We ran GGA-PBEsol on Si_Ge–F_i in Ge (at the measured lattice, charge +1, C1 symmetry, local vibrational mode: the 3rd highest of 4, an asymmetric Ge-Si-Ge stretch) and found that its harmonic frequency calculated in the 64-atom host supercell with one k-point is 394 cm⁻¹. When the band of the bend of CH bonded to two C and Hf (mixed with the bend of OH bonded to Si; skeletal bend at CH bonded to two C and Hf; the 5th highest in wavenumber of 5 such; 9 modes per cell) at the reacting site after the step O-Hf(C5H5)2Cl* + H2O → O-Hf(C5H5)2(OH)* + HCl (earlier: HfCp2Cl2 binds at O-H and loses Cl as HCl) on α-cristobalite SiO2(101) surface with 4.9 single silanol groups per nm² (1.6 nm² cell) is calculated with r2SCAN+rVV10 (remark: such values missed their lab check in r2SCAN+rVV10; the product may have lower forms), the intensity-weighted mean harmonic frequency is 840 cm⁻¹ and the harmonic wavenumber ν̃ of the deuterated analogue (D instead of H) is 661 cm⁻¹. When Be on Ga's site in zinc-blende GaSb (F-43m) (charge -1, Td symmetry, local vibrational mode: the only one, 3-fold degenerate) is calculated with HSE06 at r2SCAN's lattice, the harmonic frequency calculated in the 64-atom host supercell with one k-point is 430 cm⁻¹. We ran GGA-PBEsol on the band of the bend of OH bonded to Hf and Zr (mixed with the Hf-O stretch of O bonded to Hf and Zr; bend of OH bonded to Zr; the 2nd highest in wavenumber of 3 such; one mode per cell) at the reacting site after the step O-HfCl3* + H2O → O-HfCl2(OH)* + HCl (earlier: HfCl4 binds at O-H and loses Cl as HCl) on hydroxylated monoclinic ZrO2(-111), with 4.5 bridging OH per nm² (1.3 nm² cell) (remark: such values missed their lab check in r2SCAN+rVV10; the product may have lower forms) and found that its harmonic vibrational wavenumber ν̃ is 722 cm⁻¹. When the band of the Si-Cl stretch of Cl bonded to Si (one mode per cell) at the reacting site before the step Cl* + H* → HCl(g) (with one atom from each of two neighbouring top atoms that aren't dimerised (SiH-Cl and SiH-H); each site atom also has an outer H) on Si(001)-(2×1) slab with the remaining surface sites passivated by hydrogen (2.4 nm² cell) is calculated with rev-vdW-DF2, the harmonic vibrational wavenumber ν̃ is 510 cm⁻¹. When B_Si–B_Si in 4H-SiC (4H polytype, charge -1, C1 symmetry, local vibrational mode: the 3rd highest of 5, mostly of atoms other than the defect's B and B, in a phonon gap) is calculated with HSE06 at r2SCAN's lattice (remark: its lab check passed, but had no case like this), the ω_harm is 710 cm⁻¹. When Si_Hf–Sr_Hf in HfZrO4 (Pc, No. 7) (polar orthorhombic phase, Hf and Zr in alternate (001) planes, charge -2, C1 symmetry, local vibrational mode: the 2nd highest of 3) is calculated with RPBE at r2SCAN's lattice (remark: its lab check passed, but had no case like this), the ω_harm is 810 cm⁻¹. We ran r2SCAN+rVV10 on the band of the N-H stretch of weakly hydrogen-bonded NH bonded to two Si (one mode per cell) at the reacting site after the step N-H* + Hf(OMe)4 → N-Hf(OMe)3* + MeOH on β-Si3N4(0001) surface terminated with 6.0 NH2 and 6.0 NH per nm² (1.5 nm² cell) (remark: such values missed their lab check in r2SCAN+rVV10; the product may have lower forms) and found that its harmonic vibrational wavenumber ν̃ is 3468 cm⁻¹ and its harmonic wavenumber ν̃ of the deuterated analogue (D instead of H) is 2535 cm⁻¹. When the band of the symmetric C-H stretch of CH3 bonded to N (mixed with the antisymmetric C-H stretch of CH3 bonded to N; 8 modes per cell) at the reacting site after the step Hf(NMe2)4 → Hf(NMe2)3* + NMe2* on clean Al(111) surface (1.1 nm² cell) is calculated with r2SCAN+rVV10 (remark: such values missed their lab check in r2SCAN+rVV10; the product may have lower forms), the intensity-weighted mean harmonic frequency is 2924 cm⁻¹, the anharmonic frequency (Morse estimate) is 2790 cm⁻¹ and the harmonic wavenumber ν̃ of the deuterated analogue (D instead of H) is 2099 cm⁻¹. We ran r²SCAN on Fe on Ga's site next to interstitial Be in wurtzite GaN (P63mc) (charge 0, Cs symmetry, local vibrational mode: the 3rd highest of 4 found about its light atoms, in a phonon gap) (remark: its lab check passed, but had no case like this) and found that its ω_harm is 404 cm⁻¹. When the band of the umbrella of CH3 bonded to Si (3 modes per cell) at the reacting site before the step O-SiMe3* + AlMe3 → O-AlMe2* + SiMe4 (earlier: SiMe3(NMe2) binds at O-H and loses NMe2 as HNMe2) on hydroxylated alpha-Al2O3 (0001) carrying 15.3 × 10¹⁴ bridging OH/cm² (1.4 nm² cell) is calculated with r2SCAN+rVV10 (remark: such values missed their lab check in r2SCAN+rVV10), the intensity-weighted mean harmonic frequency is 1245 cm⁻¹ and the harmonic wavenumber ν̃ of the deuterated analogue (D instead of H) is 992 cm⁻¹. When Ge on Y's site next to interstitial H in cubic Y2O3 (Ia-3) (charge 0, C1 symmetry, local vibrational mode: the 2nd highest of 3, a bend or wag of H across its bond to O) is calculated with RPBE at r2SCAN's lattice, the ω_harm is 849 cm⁻¹. When the band of the bend of CH bonded to two C and Ru (mixed with the C-C stretch of CH bonded to two C and Ru; the 5th highest in wavenumber of 7 such; 2 modes per cell) at the reacting site after the step RuCp2 → Ru(C5H5)* + C5H5* on Ru(0001), with a quarter layer of O in hcp hollows (2×2) (1.0 nm² cell) is calculated with GGA-PBEsol (remark: such values missed their lab check in r2SCAN+rVV10; the product may have lower forms), the intensity-weighted mean harmonic frequency is 930 cm⁻¹. When Cu_Zn–Li_i in ZnO (charge +1, C1 symmetry, local vibrational mode: the highest of 2, mainly a stretch of O-Li) is calculated with RPBE at r2SCAN's lattice (remark: its lab check passed, but had no case like this; may lie within the host's longitudinal optical band), the ω_harm is 597 cm⁻¹. We ran r2SCAN+rVV10 on the band of the symmetric Zn-C stretch of CH3 bonded to two Zn (one mode per cell) at the reacting site after the step AlMe2* → AlMe* + Me* (earlier: AlMe3 monomer dissociates at its bond to Me) on bare amorphous InGaZnO4 (1.2 nm² cell) (remark: such values missed their lab check in r2SCAN+rVV10; one small patch, and a learned potential made the glass; the product may have lower forms) and found that its harmonic vibrational wavenumber ν̃ is 461 cm⁻¹ and its harmonic wavenumber ν̃ of the deuterated analogue (D instead of H) is 433 cm⁻¹. When the band of the Ta-O stretch of OH bonded to Ta (the lower in wavenumber of 2 such; one mode per cell) on amorphous Ta2O5 with 4.7 OH/nm² (1.3 nm² cell) is calculated with GGA-PBEsol (remark: such values missed their lab check in r2SCAN+rVV10; one small patch, and a learned potential made the glass; less sure, as it couples to atoms that were held), the harmonic vibrational wavenumber ν̃ is 549 cm⁻¹. When N_S–N_S in 2H-WS2 (P6_3/mmc, No. 194) (2H polytype, at the measured lattice, charge 0, Cs symmetry, local vibrational mode: the 3rd highest of 8, shared by the defect's N and N) is calculated with GGA-PBEsol, the ω_harm is 598 cm⁻¹. When B_Si–Si_Hf in hafnon (HfSiO4) (charge -1, Cs symmetry, local vibrational mode: the highest of 3, mostly of atoms other than the defect's B, in a phonon gap) is calculated with HSE06 at r2SCAN's lattice (remark: its lab check passed, but had no case like this), the harmonic frequency calculated in the 96-atom host supercell with one k-point is 865 cm⁻¹. We ran HSE06 at r2SCAN's lattice on P_Ga in GaP (charge +1, Td symmetry, local vibrational mode: the highest of 2, mostly of atoms other than the defect's P, in a phonon gap) (remark: its lab check passed, but had no case like this; the cell may be too small) and found that its harmonic frequency calculated in the 64-atom host supercell with one k-point is 288 cm⁻¹. When a gain peak (mostly the O-H stretch of hydrogen-bonded OH bonded to Ga) in the infrared difference spectrum (after less before, reacting groups only, field normal to the surface, 20 cm-1 line width) of the step O-H* + MoO2Cl2 → O-MoO2Cl* + HCl on GaAs(110) surface with each top-layer Ga capped by one OH and each top-layer As by one H (1.4 nm² cell) is calculated with r2SCAN+rVV10 (remark: the product may have lower forms), the harmonic vibrational wavenumber ν̃ is 3635 cm⁻¹. When Sn_C–C_i in C (Fd-3m, No. 227) (charge -1, Cs symmetry, further mode above the host's phonon bands: the 2nd highest of 3 calculated, largest on a C with 4 C as neighbours) is calculated with r²SCAN (remark: the defect has a further local mode, which wasn't calculated), the ω_harm is 1402 cm⁻¹. When the band of the antisymmetric Mo-O stretch of O bonded to C and three Mo (one mode per cell) at the reacting site before the step OMe* → O* + CH3* (earlier: OMe is adsorbed alone) on clean Mo(110) surface (1.1 nm² cell) is calculated with rev-vdW-DF2 (remark: such values missed their lab check in r2SCAN+rVV10), the harmonic vibrational wavenumber ν̃ is 319 cm⁻¹. When the band of the O-H stretch of OH bonded to Hf (one mode per cell) at the reacting site before the step O-H* + O-MoO2Cl* → (O)2MoO2* + HCl (earlier: MoO2Cl2 binds at O-H and loses Cl as HCl) on hydroxylated monoclinic HfO2(-111) with terminal and bridging OH densities of 2.3 and 2.3 nm⁻² respectively (1.3 nm² cell) is calculated with GGA-PBEsol (remark: such values missed their lab check in r2SCAN+rVV10; other bonds also changed, which the equation doesn't show), the harmonic vibrational wavenumber ν̃ is 3707 cm⁻¹. When the band of the bend of SiH bonded to three Si (2 modes per cell) at the reacting site after the step PH3(g) → PH2* + H* (at the two atoms of one dimer (bare Si and bare Si)) on adsorbate-free Si0.75Ge0.25(001)-2×1 (2.4 nm² cell) is calculated with r2SCAN+rVV10 (remark: the product may have lower forms), the intensity-weighted mean harmonic frequency is 624 cm⁻¹ and the harmonic wavenumber ν̃ of the deuterated analogue (D instead of H) is 462 cm⁻¹. We ran HSE06 at r2SCAN's lattice on Al_La–H_i in hexagonal La2O3 (charge +1, C1 but nearly Cs symmetry, local vibrational mode: the highest of 7, mainly a stretch of O-H) and found that its ω_harm is 3651 cm⁻¹. When Sb_Si–O_i in zinc-blende SiGe (F-43m, No. 216) (an ordered alloy, charge -1, Cs symmetry, local vibrational mode: the 3rd highest of 8, mostly of atoms other than the defect's O) is calculated with r²SCAN, the ω_harm is 451 cm⁻¹ and the harmonic frequency calculated in the 64-atom host supercell with one k-point is 449 cm⁻¹. We ran PBEsol at r2SCAN's lattice on Be_Ga–Si_In in CuAu-I ordered InGaAs2 (In and Ga in alternate (001) planes (the real alloy is mostly random), charge 0, C1 symmetry, local vibrational mode: the 2nd highest of 6) and found that its harmonic frequency calculated in the 64-atom host supercell with one k-point is 426 cm⁻¹. We ran r2SCAN+rVV10 on a gain peak (mostly the rock of CH3 bonded to N; the higher in wavenumber of 2 such) in the infrared difference spectrum (after less before, reacting groups only, field normal to the surface, 20 cm-1 line width) of the step O-H* + Hf(NMe2)4 → O-Hf(NMe2)3* + HNMe2 on AlN(10-10) surface with each top-layer Al capped by one OH and each top-layer N by one H (0.9 nm² cell) (remark: noisy force constants; the product may have lower forms) and found that its harmonic vibrational wavenumber ν̃ is 1273 cm⁻¹. When Li_Zn–V_Zn in ZnSe (charge -1, Cs symmetry, local vibrational mode: the highest of 2) is calculated with HSE06 at r2SCAN's lattice, the harmonic frequency calculated in the 64-atom host supercell with one k-point is 409 cm⁻¹. We ran RPBE at r2SCAN's lattice on P on Te's site next to interstitial H in ZnTe (F-43m) (charge 0, C3v symmetry, local vibrational mode: the 3rd highest of 7 found about its light atoms, 2-fold degenerate) (remark: the defect has a further local mode, which wasn't calculated) and found that its harmonic frequency calculated in the 64-atom host supercell with one k-point is 324 cm⁻¹.